First-principles data

SCAN gives cubic Pb₂ZrCaO₆ (F4̄3m, cubic) an onset of strong absorption (10 per μm) of 3.791 eV, a reflectance at 589 nm of 17.35 %, a refractive index at 589 nm of 2.428, an extinction coefficient at 589 nm of 0.000, a refractive index at 193 nm of 2.116 and an extinction coefficient at 193 nm of 1.361.
PET-OMat-S (machine-learned potential) gives trigonal HgZnSSe (P3m1, trigonal) (remark: without LO-TO splitting) a top optical phonon of 278 cm⁻¹.
r²SCAN+D3(BJ) gives PF3 (Ama2) (+0.75% biaxial strain in the (100) plane) a volume of 16.5 Å³ per atom.
rMS-RPBEl predicts that monoclinic GaRuO₄ (P2₁/c, monoclinic) has a density of states within about 0.4 eV of the Fermi level of 0.463 states/eV per atom, a spin polarisation near the Fermi level of -10.55 % and a largest spin moment on one atom of 0.728 μB.
r²SCAN gives beta-tellurium trioxide (+4.5% shear, axes [11̄00] and [112̄0]) an energy relative to the unstrained cell of 9.151 meV/atom and a shear stress of 5.643 GPa.
PBEsol predicts that rhombohedral ZrNiO₃ (R3̄, rhombohedral) (lattice fixed to that of NiTiO₃) has a largest spin moment on one atom of 1.509 μB.
HSE06 gives monoclinic Ga₂ZrF₈ (C2/m, monoclinic) a mean electron mass of 1.11 electron masses.
PET-MAD-S 1.6 (machine-learned potential) gives Au2CdGeS4 (Pmn21) a shear modulus (Hill average) of 12.01 GPa, a Young's modulus (Hill average) of 31.22 GPa, a Poisson's ratio (Hill average) of 0.300, a longitudinal speed of sound in a polycrystal of 2.567 km/s, a transverse speed of sound in a polycrystal of 1.373 km/s and an elastic Debye temperature of 160.4 K.
r²SCAN predicts that rhombohedral Hg₄RbP₃ (R3̄m, rhombohedral) has a calculated band gap of 0.00 eV.
HSE06 gives orthorhombic AlCoNO (Pmc2₁, orthorhombic) (remark: not the ground state) a density of 4.363 g/cm³, a mean distance to the nearest neighbour of 1.868 Å, a lattice constant a of 3.163 Å, a lattice constant b of 5.587 Å, a lattice constant c of 4.994 Å and a mean distance from the Co site to its 4 nearest neighbours of 2.041 Å.
mBEEF predicts that orthorhombic AuGdOS (Cmme, orthorhombic) has a net moment of 1.75 μB per atom.
LAK predicts that monoclinic HfTaC₂ (C2/m, monoclinic) (lattice fixed to that of TaNbC₂) has a density of states within about 0.4 eV of the Fermi level of 0.235 states/eV per atom.